1. Y2MgRh5B2 (P4/mbm): r²SCAN Drude plasma energy ħΩ_p 3.84 eV, rms band velocity at the Fermi level 4.78 ×10⁵ m/s, interconnect figure of merit ρλ 16.7 ×10⁻¹⁶ Ω m², lowest free-carrier plasma energy 3.34 eV, largest principal plasma frequency 4.69 eV, resistivity–mean free path product along the best axis 11.3 ×10⁻¹⁶ Ω m²
2. ordered Hf2.5Ti2.5Ge3 (Amm2): r²SCAN Drude plasma energy ħΩ_p 2.47 eV, rms band velocity at the Fermi level 3.04 ×10⁵ m/s, interconnect figure of merit ρλ 25.7 ×10⁻¹⁶ Ω m², lowest free-carrier plasma energy 2.23 eV, largest principal plasma frequency 2.91 eV, resistivity–mean free path product along the best axis 18.4 ×10⁻¹⁶ Ω m²
3. Pd2Cu3Ag2 (C2/m): r²SCAN Drude plasma energy ħΩ_p 6.06 eV, rms band velocity at the Fermi level 8.37 ×10⁵ m/s, interconnect figure of merit ρλ 11.8 ×10⁻¹⁶ Ω m², lowest free-carrier plasma energy 5.32 eV, largest principal plasma frequency 6.80 eV, resistivity–mean free path product along the best axis 10.1 ×10⁻¹⁶ Ω m²
4. Zn2Y2Te (P-6m2): r²SCAN Drude plasma energy ħΩ_p 2.85 eV, rms band velocity at the Fermi level 3.59 ×10⁵ m/s, interconnect figure of merit ρλ 23.9 ×10⁻¹⁶ Ω m², lowest free-carrier plasma energy 2.04 eV, largest principal plasma frequency 3.18 eV, resistivity–mean free path product along the best axis 19.8 ×10⁻¹⁶ Ω m²
5. Sr10Ge6F (I-42m): r²SCAN Drude plasma energy ħΩ_p 1.26 eV, rms band velocity at the Fermi level 1.94 ×10⁵ m/s, interconnect figure of merit ρλ 68.6 ×10⁻¹⁶ Ω m², lowest free-carrier plasma energy 0.54 eV, largest principal plasma frequency 1.49 eV, resistivity–mean free path product along the best axis 50.1 ×10⁻¹⁶ Ω m²
6. Ga3Rh4La2 (Cmce): r²SCAN Drude plasma energy ħΩ_p 2.69 eV, rms band velocity at the Fermi level 3.60 ×10⁵ m/s, interconnect figure of merit ρλ 25.4 ×10⁻¹⁶ Ω m², lowest free-carrier plasma energy 2.34 eV, largest principal plasma frequency 2.91 eV, resistivity–mean free path product along the best axis 22.3 ×10⁻¹⁶ Ω m²
7. Pt4La3P4 (Immm): r²SCAN Drude plasma energy ħΩ_p 2.69 eV, rms band velocity at the Fermi level 4.07 ×10⁵ m/s, interconnect figure of merit ρλ 29.0 ×10⁻¹⁶ Ω m², lowest free-carrier plasma energy 1.66 eV, largest principal plasma frequency 3.13 eV, resistivity–mean free path product along the best axis 22.1 ×10⁻¹⁶ Ω m²
8. AlAuCaSr (Amm2): r²SCAN Drude plasma energy ħΩ_p 4.33 eV, rms band velocity at the Fermi level 5.08 ×10⁵ m/s, interconnect figure of merit ρλ 14.5 ×10⁻¹⁶ Ω m², lowest free-carrier plasma energy 2.65 eV, largest principal plasma frequency 5.51 eV, resistivity–mean free path product along the best axis 9.58 ×10⁻¹⁶ Ω m²
9. Cu4Ni15Fe (P4/mmm): r²SCAN Drude plasma energy ħΩ_p 5.41 eV, rms band velocity at the Fermi level 4.10 ×10⁵ m/s, interconnect figure of merit ρλ 9.34 ×10⁻¹⁶ Ω m², lowest free-carrier plasma energy 5.38 eV, largest principal plasma frequency 5.42 eV, resistivity–mean free path product along the best axis 8.96 ×10⁻¹⁶ Ω m²
10. Pd2NiMg4 (R-3m): r²SCAN Drude plasma energy ħΩ_p 5.47 eV, rms band velocity at the Fermi level 6.68 ×10⁵ m/s, interconnect figure of merit ρλ 11.7 ×10⁻¹⁶ Ω m², lowest free-carrier plasma energy 5.36 eV, largest principal plasma frequency 5.52 eV, resistivity–mean free path product along the best axis 11.4 ×10⁻¹⁶ Ω m²
11. Fe8Mn4GeSi3 (R-3m): r²SCAN Drude plasma energy ħΩ_p 2.93 eV, rms band velocity at the Fermi level 2.56 ×10⁵ m/s, interconnect figure of merit ρλ 16.2 ×10⁻¹⁶ Ω m², lowest free-carrier plasma energy 0.72 eV, largest principal plasma frequency 3.55 eV, resistivity–mean free path product along the best axis 11.1 ×10⁻¹⁶ Ω m²
12. TiVIn2 (P4/mmm): r²SCAN Drude plasma energy ħΩ_p 3.09 eV, rms band velocity at the Fermi level 3.44 ×10⁵ m/s, interconnect figure of merit ρλ 19.6 ×10⁻¹⁶ Ω m², lowest free-carrier plasma energy 2.70 eV, largest principal plasma frequency 3.75 eV, resistivity–mean free path product along the best axis 14.2 ×10⁻¹⁶ Ω m²
13. Sc4Pt2Ga5 (P2/m): r²SCAN Drude plasma energy ħΩ_p 3.92 eV, rms band velocity at the Fermi level 4.68 ×10⁵ m/s, interconnect figure of merit ρλ 16.2 ×10⁻¹⁶ Ω m², lowest free-carrier plasma energy 2.71 eV, largest principal plasma frequency 5.21 eV, resistivity–mean free path product along the best axis 9.91 ×10⁻¹⁶ Ω m²
14. W2Sc4Ge3C3 (C2/c): r²SCAN Drude plasma energy ħΩ_p 2.23 eV, rms band velocity at the Fermi level 3.14 ×10⁵ m/s, interconnect figure of merit ρλ 35.4 ×10⁻¹⁶ Ω m², lowest free-carrier plasma energy 1.65 eV, largest principal plasma frequency 2.67 eV, resistivity–mean free path product along the best axis 27.6 ×10⁻¹⁶ Ω m²
15. ScSi2 (C2/m): r²SCAN Drude plasma energy ħΩ_p 2.62 eV, rms band velocity at the Fermi level 4.22 ×10⁵ m/s, interconnect figure of merit ρλ 33.3 ×10⁻¹⁶ Ω m², lowest free-carrier plasma energy 2.41 eV, largest principal plasma frequency 2.93 eV, resistivity–mean free path product along the best axis 26.8 ×10⁻¹⁶ Ω m²
16. IrLa6Sb2 (P-62m): r2SCAN+rVV10 Drude plasma energy ħΩ_p 1.76 eV, rms band velocity at the Fermi level 2.10 ×10⁵ m/s, interconnect figure of merit ρλ 36.7 ×10⁻¹⁶ Ω m², lowest free-carrier plasma energy 1.58 eV, largest principal plasma frequency 2.07 eV, resistivity–mean free path product along the best axis 26.3 ×10⁻¹⁶ Ω m²